First-principles data

Sn2Pb3Se2Te3 (space group R3m), -1.6% uniaxial strain along [1-100] by r2SCAN -> lattice constant c 55.13 Å, density 7.393 g/cm³, mean distance to the nearest neighbour 3.103 Å, shortest distance from Se to its first shell of neighbours 2.994 Å, longest distance from Se to its first shell of neighbours 3.119 Å
InAl2P3 (space group I-4m2), on the lattice of InAl2As3 by DD-r²SCANH -> calculated band gap 2.38 eV
Ga2AlBP4 (space group P3m1), +1.5% biaxial strain in the (10-10) plane by PBEsol -> calculated smallest direct gap 0.558 eV
TiRuNiAl (space group F-43m) by SCAN -> volume 13.0 Å³ per atom
Ba2SrMgZn2Se6 (space group C2/m) by PET-OMat-S (machine-learned potential) -> shear modulus (Hill average) 19.10 GPa, Young's modulus (Hill average) 47.65 GPa, Poisson's ratio (Hill average) 0.247, longitudinal speed of sound in a polycrystal 3.447 km/s, transverse speed of sound in a polycrystal 1.998 km/s, elastic Debye temperature 215.7 K
HfSn5Se12 (space group C2) by r2SCAN -> transverse speed of sound in a polycrystal 1.190 km/s, elastic Debye temperature 119.5 K
Fr2NbSeCl5 (space group I4mm) by r²SCAN+SOC -> calculated band gap 1.82 eV
SrPd2Sb (space group R-3m) by LDA+SOC -> calculated band gap 0.00 eV
AuCoO2 (space group R-3m) by PBEsol (remark: doubtful: the gap is so narrow that the bands may be crossed or inverted) -> calculated smallest direct gap 0.661 eV
P2S3 (space group Pnma) by HSE06+D3(BJ) -> calculated band gap 1.19 eV
TiNbVBi (space group I4/mmm) by PBEsol -> bulk modulus 139 GPa
NiCuAg3 (space group Cm), at 8 GPa by r2SCAN -> volume 13.9 Å³ per atom